{"compound": "β-Si3N4", "space_group": "P63/m", "system": "interstitial Ta, charge -2, spin 1/2, about C1 symmetry, nucleus: Ta with 5 N at 2.39 to 2.69 Å and 3 Si at 2.46 to 2.70 Å, part of the defect and with the most spin", "method": "DD-PBE0 on HSE06 geometries", "remark": "transition-metal guests' couplings missed their lab check; a lower, rearranged state exists; much of the isotropic part may be the PAW potential's error; the PAW potential made test molecules' isotropic parts too large; the orbital term is left out, and may be large; the isotropic part lacks core polarization", "A_iso(¹⁸¹Ta) [MHz]": 650}